DFT results

amorphous SiO2 with 4.1 OH/nm², reaction [C2H3O2]* + Mo(cht)(CO)3 → [C2H3O2]Mo(cht)(CO)2* + CO (Mo(cht)(CO)3 = tricarbonyl(cycloheptatriene)molybdenum) at a full inhibitor layer of acetic acid (bound by AcOH + OH* → C2H3O2* + H2O; 3.4 per nm²), 1.45 nm² cell, gas at 10 Pa | transition-state theory on r2SCAN+rVV10 (remark: not checked against measurements; an unconfirmed saddle; one patch of a glass that a learned potential made; the slab has a lower form; with estimated vibrations) | Arrhenius parameter Ea for the rate constant from the adsorbed state at 250 °C 1.53 eV | base-10 logarithm of the Arrhenius A factor for reaction from the adsorbed precursor state in s⁻¹ at 250 °C 13.2 | log10 k_fwd (k_fwd in s⁻¹, adsorbed reactant) at 250 °C -1.5 | log10(k_rev/s⁻¹) at 250 °C 8.6 | log10 of the reaction probability per surface collision at 250 °C -13.3
amorphous Si3N4 substrate (NH2 density 4.3/nm², NH density 4.3/nm²) after HBr-eliminating chemisorption of the MoO2Br2 precursor on N-H* to give N-MoO2Br*, reaction MoO2Br* + H2 → MoHO2* + HBr, 1.16 nm² cell, gas at 10 Pa | transition-state theory on rev-vdW-DF2//r2SCAN+rVV10 (remark: not checked against measurements; its edge-sharing tetrahedra may be unusually reactive; one patch of a glass that a learned potential made; the precursor's own reaction is doubtful; the slab has a lower form) | Arrhenius parameter Ea for the rate constant from the adsorbed state at 250 °C 1.22 eV | log10 k_fwd (k_fwd in s⁻¹, adsorbed reactant) at 250 °C -1.8 | log10 of the reaction probability per surface collision at 250 °C -14.4
amorphous Al2O3 with 7.2 OH/nm², reaction [C2H3O2]* + Ru(tmm)(CO)3 → [C2H3O2]Ru(tmm)(CO)2* + CO (Ru(tmm)(CO)3 = tricarbonyl(trimethylenemethane)ruthenium) at a full inhibitor layer of acetic acid (bound by AcOH + OH* → C2H3O2* + H2O; 5.4 per nm²), less one molecule per cell,, 1.11 nm² cell, gas at 10 Pa | transition-state theory on optB88-vdW//r2SCAN+rVV10 (remark: not checked against measurements; an unconfirmed saddle; one patch of a glass that a learned potential made; the reference layer relaxed to a lower form; the slab has a lower form; with estimated vibrations) | Arrhenius parameter Ea for the rate constant from the adsorbed state at 250 °C 1.83 eV | log10 k_fwd (k_fwd in s⁻¹, adsorbed reactant) at 250 °C -5.7 | log10(k_rev/s⁻¹) at 250 °C 5.7 | log10 of the reaction probability per surface collision at 250 °C -16.9
amorphous HfO2 with 6.7 OH per nm², reaction Hf(NMe2)4 → HfC8H24N4(H)* (in which the surface's O-H bond parts, with what it took from the surface in brackets; Hf(NMe2)4 = tetrakis(dimethylamido)hafnium) at a full inhibitor layer of trimethoxy(phenyl)silane (bound by SiPh(OMe)3 + H* → SiC8H11O2* + CH4O; 2.5 per nm²), 1.19 nm² cell, gas at 10 Pa | transition-state theory on optB88-vdW//r2SCAN+rVV10 (remark: not checked against measurements; a surface atom is drawn up, over an unknown barrier; an unconfirmed saddle; one patch of a glass that a learned potential made; with estimated vibrations) | Arrhenius parameter Ea for the rate constant from the adsorbed state at 250 °C 1.66 eV | log10 k_fwd (k_fwd in s⁻¹, adsorbed reactant) at 250 °C -6.1 | log10(r_fwd / s⁻¹) per site at 250 °C, reverse reaction neglected -13.6
bare W(110), reaction Mo(PhEt)2 → C16H19Mo* + H* (by C-H scission; Mo(PhEt)2 = bis(ethylbenzene)molybdenum) at a full inhibitor layer of acetylacetone (enol) (bound by Hacac → C5H7O2* + ½ H2; 2.7 per nm²), less one molecule per cell,, 1.48 nm² cell, gas at 10 Pa | transition-state theory on r2SCAN+rVV10 (remark: not checked against measurements; with estimated vibrations) | Arrhenius parameter Ea for the rate constant from the adsorbed state at 250 °C 0.03 eV | base-10 logarithm of the Arrhenius A factor for reaction from the adsorbed precursor state in s⁻¹ at 250 °C 13.1 | log10 k_fwd (k_fwd in s⁻¹, adsorbed reactant) at 250 °C 12.8 | log10(k_rev/s⁻¹) at 250 °C 2.4 | log10 of the reaction probability per surface collision at 250 °C 0.0
bare TiN(100), reaction InCp → In* + C5H5* (InCp = (cyclopentadienyl)indium), 1.16 nm² cell, gas at 10 Pa | transition-state theory on r2SCAN+rVV10 (remark: this method missed its lab check on sticking probabilities; a lower path may exist; its electronic state is in doubt) | Arrhenius parameter Ea for the rate constant from the adsorbed state at 250 °C 0.36 eV | base-10 logarithm of the Arrhenius A factor for reaction from the adsorbed precursor state in s⁻¹ at 250 °C 12.4 | log10 k_fwd (k_fwd in s⁻¹, adsorbed reactant) at 250 °C 8.9 | log10(r_fwd / s⁻¹) per site at 250 °C, reverse reaction neglected 3.5
bare Ru(0001), reaction Ru(tmm)(CO)3 → Ru(tmm)(CO)2* + CO* (Ru(tmm)(CO)3 = tricarbonyl(trimethylenemethane)ruthenium) at a full inhibitor layer of trichloro(propyl)silane (bound by Si(nPr)Cl3 → SiC3H7Cl* + 2 Cl*; 1.3 per nm²), less one molecule per cell,, 1.57 nm² cell, gas at 10 Pa | transition-state theory on r2SCAN+rVV10 (remark: not checked against measurements; the inhibitors move aside, over an unknown barrier; with estimated vibrations) | Arrhenius parameter Ea for the rate constant from the adsorbed state at 250 °C 0.03 eV | base-10 logarithm of the Arrhenius A factor for reaction from the adsorbed precursor state in s⁻¹ at 250 °C 13.1 | log10 k_fwd (k_fwd in s⁻¹, adsorbed reactant) at 250 °C 12.8 | log10(k_rev/s⁻¹) at 250 °C 11.5 | log10(r_fwd / s⁻¹) per site at 250 °C, reverse reaction neglected 4.2
bare molybdenum(110), reaction MoCl5 → MoCl4* + Cl* at a full inhibitor layer of acetone (bound by acetone → C3H5O* + ½ H2; 4.6 per nm²), less one molecule per cell,, 1.54 nm² cell, gas at 10 Pa | transition-state theory on rev-vdW-DF2//r2SCAN+rVV10 (remark: not checked against measurements; from a constrained structure, not a true saddle; other bonds change too; the inhibitors move aside, over an unknown barrier; with estimated vibrations) | Arrhenius parameter Ea for the rate constant from the adsorbed state at 400 °C 1.13 eV | log10 k_fwd (k_fwd in s⁻¹, adsorbed reactant) at 400 °C 4.7 | log10(k_rev/s⁻¹) at 400 °C 8.7 | log10(r_fwd / s⁻¹) per site at 400 °C, reverse reaction neglected 4.0